Computed values

formula, space group, case, method, remark, result
Al4NiCoIr2, No. 123, -, HSE06, -, mean density of states in a window of roughly ±0.4 eV centred on EF 0.204 states/eV per atom; spin polarisation near the Fermi level 27.92 %; maximum atom-resolved spin moment 1.401 μB
In6NiRh5, No. 10, -, PET-OMat-S (machine-learned potential), -, "shear modulus (VRH average) 44.97 GPa; VRH-averaged elastic modulus E 121.9 GPa; Poisson's ratio (Voigt–Reuss–Hill average) 0.355; speed of sound (longitudinal, polycrystalline) 4.386 km s⁻¹; speed of sound (shear waves, polycrystal) 2.080 km s⁻¹; Debye temperature derived from elastic moduli 272.0 K"
AsSBr, No. 11, "freestanding sheet, 3-layer stack", r2SCAN+D3(BJ), -, VBM depth below vacuum 6.36 eV
Ga12PtY4, No. 229, "Si_Ga center (12-fold site), 1 in every 24 substituted", HSE06, doubtful: it includes the strain energy of another functional's geometry, substitution energy 0.53 eV